1. orthorhombic Bi<sub>3</sub>O<sub>4</sub>Br [Pnna, no. 52]: DFT (r2SCAN) electron effective mass m* 0.38 m_0
2. rhombohedral sodium thallium fluoride Na<sub>3</sub>TlF<sub>6</sub> [R-3, no. 148]: DFT (r2SCAN) electron effective mass m* 0.85 m_0